Calculated properties

| crystal | space group | system | functional | strain energy [meV atom⁻¹] | tension-positive uniaxial stress [GPa] |
|---|---|---|---|---|---|
| BaZrS2 | R-3m | +2.25% uniaxial strain along [1-100] | SevenNet-l3i5 (machine-learned potential) | 1.717 | 1.043 |